First-principles data

Formula & Case & Method & Remark & Energy of the transition state less that on the clean surface, both relative to the gas [eV] \\
\hline
reaction Ru(C6H6)(chd)* → Ru(cyclo[CH2CHCHCHCHCH])(C6H6)* + H* on Ru(0001) precovered with 1.3 chd per nm² & 1.59 nm² cell, chd: 1,3-cyclohexadiene & RPBE//rev-vdW-DF2 & the search may have missed a lower arrangement of the layer & 0.30 \\